Calculated properties

crystal & space group & system & theory & remark & result \\
\hline
VFe$_2$Pt$_2$ & No. 12 & - & MACE-MPA-0 (machine-learned potential) & - & formation energy per atom -0.3 eV/atom \\
TaNbCo8Cu2 & P-4m2 & 2 + 2 superlattice & PBEsol & - & net magnetic moment μ 0.4 μ_B/atom \\
ordered Hf$_{0.5}$Ti$_{0.5}$Pd$_3$ & No. 123 & 2/2 superlattice & HSE06 & - & calculated VBM–CBM gap 0.0 eV \\
RhCo$_4$ & No. 12 & - & PBEsol & - & mean interatomic distance between rhodium and its 12 nearest neighbouring atoms 2.539 Å \\
Ba2TaNbO6 & P4/mmm & 1 + 1 superlattice & BEEF-vdW & - & density of states N(E) averaged over approximately E$_F$ ± 0.4 eV 0.271 states/eV per atom \\
Ni$_2$MnFe & No. 47 & 3/3 superlattice & PET-OMat-S (machine-learned potential) & doubtful: it relaxed to a cell whose proportions differ from the given one's by over 8% & V/N 12 Å3/atom \\
GaSe & - & isolated sheet, 2L, parallel orientation, Se eclipsing Se & r²SCAN+D3(BJ) & - & interlayer binding energy of the bilayer 0.165 J/m^2 \\
CoRhPt$_4$ & No. 65 & 1/1 superlattice & MS-B86bl & doubtful: it includes the strain energy of another functional's geometry & formation energy per atom -0.1 eV/atom \\
NiGe$_2$ & No. 58 & - & SG4 & - & density of states N(E) averaged over approximately E$_F$ ± 0.4 eV 0.379 states/eV per atom \\
LiTlBr$_2$Cl$_2$ & No. 11 & 2/2 superlattice & PET-OMat-S+D3(BJ) (machine-learned potential) & - & bulk modulus 18 GPa \\
RbZnP & No. 194 & - & HSE06 & - & calculated VBM–CBM gap 1.4 eV \\
Sc$_4$Ir$_2$CoNi & No. 166 & 2/2 superlattice & HSE06 & - & density of states N(E) averaged over approximately E$_F$ ± 0.4 eV 0.378 states/eV per atom \\
Sc$_2$NiPd & No. 123 & 3/3 superlattice & PBEsol & - & mass per unit volume 6.464 g/cm³; mean nearest-neighbour (NN) spacing 2.762 Å; lattice parameter a 3.195 Å; lattice parameter c 19.25 Å; mean interatomic distance between palladium and its 8 nearest neighbouring atoms 2.812 Å; mean interatomic distance between nickel and its 8 nearest neighbouring atoms 2.731 Å \\
MoNi3Cu2Pd2 & Pm & 2 + 2 superlattice & EAM (force field) & - & VRH shear modulus G 39.75 GPa; E$_{Hill}$ 107.8 GPa; Voigt-Reuss-Hill Poisson ratio ν$_{VRH}$ 0.355; longitudinal wave velocity of the polycrystalline aggregate 4.271 km/s; shear sound speed (polycrystalline) 2.022 km/s; Debye temperature from elastic constants 287.6 K \\
CoCu$_3$ & No. 139 & - & PBEsol & - & formation energy per atom 0.2 eV/atom \\
ordered Mo$_{0.5}$W$_{0.5}$Ge$_2$ & No. 67 & 2/2 superlattice & LDA & - & V/N 15 Å3/atom \\